La3TaO7 [Cmmm], +0.5% biaxial strain in the (001) plane; PBE; longest Ta bond length in the first coordination shell 2.027 Å; relative change in the (001) interplanar spacing -0.297 %
orthorhombic lanthanum tantalate, (001) biaxial strain, ε = +2.4%; PBEsol; longest Ta bond length in the first coordination shell 2.042 Å; relative change in the (001) interplanar spacing -2.103 %